Calculated properties

We ran transition-state theory on rev-vdW-DF2//r2SCAN+rVV10 on the reaction [C5H4N]* + Mo(CO)6 → [C5H4N]Mo(CO)5* + CO at a full inhibitor layer of pyridine (bound by pyridine → C5H4N* + ½ H2; 4.7 per nm²), less one molecule per cell, on bare W(110) (1.48 nm² cell, gas at 10 Pa) (remark: not checked against measurements; from a constrained structure, not a true saddle; other bonds change too; the top may be a constrained point on the way into the layer; with estimated vibrations) and found that its log10(r$_{net}$ / s⁻¹) per site at 150 °C, competing reactions neglected is -13.4, its log10(r$_{net}$ / s⁻¹) per site at 250 °C, competing reactions neglected is -11.3 and its log10(r$_{net}$ / s⁻¹) per site at 350 °C, competing reactions neglected is -9.8. We ran transition-state theory on HSE06-D3(BJ)//r2SCAN+rVV10 on the reaction Mo(PhEt)(PhEt·H)* + H2 → MoH(PhEt)(PhEt·H)* + H* (with that H on an atom that held the fragment) on amorphous SiO2 with 4.1 OH per nm², carrying the product of O-H* + Mo(PhEt)2 → O-Mo(PhEt)(PhEt·H)* (1.45 nm² cell, gas at 10 Pa) (remark: not checked against measurements; a by-product's leaving isn't counted; a lower path may exist; a product has no bond to the surface, and might desorb; a structure isn't fully relaxed; one patch of a glass that a learned potential made; other bonds change too; the precursor's own reaction is doubtful; the product can fall back, so it assumes a further step that takes 1 s; the saddle covers only part of the step; the slab has a lower form) and found that its log10(r$_{net}$ / s⁻¹) per site at 150 °C, competing reactions neglected is -8.8, its log10(r$_{net}$ / s⁻¹) per site at 250 °C, competing reactions neglected is -8.9, its log10(r$_{net}$ / s⁻¹) per site at 350 °C, competing reactions neglected is -9.2 and its log10(r$_{net}$ / s⁻¹) per site at 450 °C, competing reactions neglected is -9.4. When the reaction [C6H5N]H* + MoCl5 → [C6H5N]MoCl4* + HCl at a full inhibitor layer of aniline (bound by aniline → C6H6N* + H*; 1.7 per nm²), less one molecule per cell, on adsorbate-free amorphous HfO$_{2}$ (1.19 nm² periodic slab, gas held at 10 Pa) is calculated with transition-state theory on r2SCAN+rVV10 (remark: not checked against measurements; an upper limit; one patch of a glass that a learned potential made; other bonds change too; the reference layer relaxed to a lower form; with estimated vibrations), the log10(r$_{net}$ / s⁻¹) per site at 250 °C, competing reactions neglected is 4.1, the log10(r$_{net}$ / s⁻¹) per site at 400 °C, competing reactions neglected is 4.1 and the log10(r$_{net}$ / s⁻¹) per site at 550 °C, competing reactions neglected is 4.0. When the reaction [C5H8O2]H* + RuO4 → [C5H8O2]ORuO2(OH)* at a full inhibitor layer of pivalic acid (bound by tBuCOOH → C5H9O2* + ½ H2; 3.9 per nm²) on pristine TiN(100) (1.78 nm² periodic slab, gas held at 10 Pa) is calculated with transition-state theory on optB88-vdW//r2SCAN+rVV10 (remark: not checked against measurements; an unconfirmed saddle; each molecule is taken to wait as the bound ion; its electronic state is in doubt; the adsorbed precursor is ionized, so this holds only at about one per cell; the reference layer relaxed to a lower form; with estimated vibrations), the log10(r$_{net}$ / s⁻¹) per site at 150 °C, competing reactions neglected is -7.1, the log10(r$_{net}$ / s⁻¹) per site at 250 °C, competing reactions neglected is -5.4 and the log10(r$_{net}$ / s⁻¹) per site at 350 °C, competing reactions neglected is -5.8. When the reaction Ru(tmm)(CO)3 → Ru(tmm)(CO)2* + CO* (Ru(tmm)(CO)3 = tricarbonyl(trimethylenemethane)ruthenium) at a full inhibitor layer of acetylacetone (enol) (bound by Hacac → C5H7O2* + ½ H2; 3.3 per nm²), less one molecule per cell, on bare Mo(110) (1.54 nm² cell, gas at 10 Pa) is calculated with transition-state theory on r2SCAN+rVV10 (remark: not checked against measurements; from a constrained structure, not a true saddle; the product can fall back, so it assumes a further step that takes 1 s; the top may be a constrained point on the way into the layer; with estimated vibrations), the log10(r$_{net}$ / s⁻¹) per site at 150 °C, competing reactions neglected is 0.1, the log10(r$_{net}$ / s⁻¹) per site at 250 °C, competing reactions neglected is -0.7 and the log10(r$_{net}$ / s⁻¹) per site at 350 °C, competing reactions neglected is -2.8. When the reaction [C5H14NSi]* + AlMe3 → Me* + [C5H14NSi]AlMe2* (AlMe3 = trimethylaluminium) at a full inhibitor layer of (dimethylamino)trimethylsilane (bound by SiMe3(NMe2) → SiC5H14N* + ½ H2; 1.9 per nm²) on clean (0001) surface of ruthenium (1.57 nm² periodic slab, gas held at 10 Pa) is calculated with transition-state theory on r2SCAN+rVV10 (remark: not checked against measurements; an unconfirmed saddle; other bonds change too; with estimated vibrations), the log10(r$_{net}$ / s⁻¹) per site at 150 °C, competing reactions neglected is -9.0, the log10(r$_{net}$ / s⁻¹) per site at 250 °C, competing reactions neglected is -7.5 and the log10(r$_{net}$ / s⁻¹) per site at 350 °C, competing reactions neglected is -6.7. We ran transition-state theory on HSE06-D3(BJ)//r2SCAN+rVV10 on the reaction [C6H5S]* + MoCl5 → Cl* + [C6H5S]MoCl4 at a full inhibitor layer of benzenethiol (bound by PhSH + OH* → C6H5S* + H2O; 2.7 per nm²), less one molecule per cell, on a-Al$_{2}$O$_{3}$ with an OH site density of 7.2 sites/nm² (1.11 nm² periodic slab, gas held at 10 Pa) (remark: not checked against measurements; an unconfirmed saddle; one patch of a glass that a learned potential made; the slab has a lower form; with estimated vibrations) and found that its log10(r$_{net}$ / s⁻¹) per site at 250 °C, competing reactions neglected is 4.1, its log10(r$_{net}$ / s⁻¹) per site at 400 °C, competing reactions neglected is 4.1 and its log10(r$_{net}$ / s⁻¹) per site at 550 °C, competing reactions neglected is 3.7. We ran transition-state theory on ωB97M-V//r2SCAN+rVV10 on the reaction N-H* + PH2(tBu) → N-PH2* + isobutane (PH2(tBu) = (tert-butyl)phosphine) on non-crystalline Si$_{3}$N$_{4}$ with 4.3 surface NH$_{2}$ and 4.3 surface NH per square nanometer (1.16 nm² periodic slab, gas held at 10 Pa) (remark: r2SCAN+rVV10 missed its lab check on sticking probabilities; its edge-sharing tetrahedra may be unusually reactive; one patch of a glass that a learned potential made; the slab has a lower form; with estimated vibrations) and found that its log10(r$_{net}$ / s⁻¹) per site at 150 °C, competing reactions neglected is -30.4, its log10(r$_{net}$ / s⁻¹) per site at 250 °C, competing reactions neglected is -24.7, its log10(r$_{net}$ / s⁻¹) per site at 350 °C, competing reactions neglected is -20.8 and its log10(r$_{net}$ / s⁻¹) per site at 450 °C, competing reactions neglected is -18.0. When the reaction O-H* + Ru(tmm)(CO)3 → O-Ru(CO)3(tmm·H)* (Ru(tmm)(CO)3 = tricarbonyl(trimethylenemethane)ruthenium) at a full inhibitor layer of (dimethylamino)trimethylsilane (bound by SiMe3(NMe2) + H* → SiC3H9* + C2H7N; 3.4 per nm²) on a-InGaZnO$_{4}$ with an OH site density of 6.9 sites/nm² (1.16 nm² periodic slab, gas held at 10 Pa) is calculated with transition-state theory on rev-vdW-DF2//r2SCAN+rVV10 (remark: not checked against measurements; a surface atom is drawn up, over an unknown barrier; from a constrained structure, not a true saddle; one patch of a glass that a learned potential made; the final products' energy is unknown; the slab has a lower form; with estimated vibrations), the log10(r$_{net}$ / s⁻¹) per site at 150 °C, competing reactions neglected is -36.7, the log10(r$_{net}$ / s⁻¹) per site at 250 °C, competing reactions neglected is -29.9 and the log10(r$_{net}$ / s⁻¹) per site at 350 °C, competing reactions neglected is -25.2. When the reaction Ru(EtCp)* + H2 → RuH(EtCp)* + H* (with that H on an atom that held the fragment) on amorphous WO3 with 4.1 OH per nm² (a model of tungsten's native oxide), carrying the product of O-H* + Ru(EtCp)2 → O-Ru(EtCp)* + EtCpH (1.46 nm² periodic slab, gas held at 10 Pa) is calculated with transition-state theory on optB88-vdW//r2SCAN+rVV10 (remark: not checked against measurements; may be too low, as electrons probably enter the slab's coarsely sampled conduction band; one patch of a glass that a learned potential made; the product can fall back, so it assumes a further step that takes 1 s), the log10(r$_{net}$ / s⁻¹) per site at 150 °C, competing reactions neglected is -16.5, the log10(r$_{net}$ / s⁻¹) per site at 250 °C, competing reactions neglected is -15.4, the log10(r$_{net}$ / s⁻¹) per site at 350 °C, competing reactions neglected is -14.6 and the log10(r$_{net}$ / s⁻¹) per site at 450 °C, competing reactions neglected is -14.0. We ran transition-state theory on rev-vdW-DF2//r2SCAN+rVV10 on the reaction HfCl4 → HfCl3* + Cl* at a full inhibitor layer of butylphosphonic acid (bound by BuPO3H2 → PC4H10O3* + ½ H2; 5.4 per nm²), less one molecule per cell, on clean (111) surface of copper (1.48 nm² periodic slab, gas held at 10 Pa) (remark: not checked against measurements; from a constrained structure, not a true saddle; the inhibitors move aside, over an unknown barrier; the reference layer relaxed to a lower form; the top may be a constrained point on the way into the layer; with estimated vibrations) and found that its log10(r$_{net}$ / s⁻¹) per site at 150 °C, competing reactions neglected is -9.8, its log10(r$_{net}$ / s⁻¹) per site at 250 °C, competing reactions neglected is -8.0 and its log10(r$_{net}$ / s⁻¹) per site at 350 °C, competing reactions neglected is -6.8.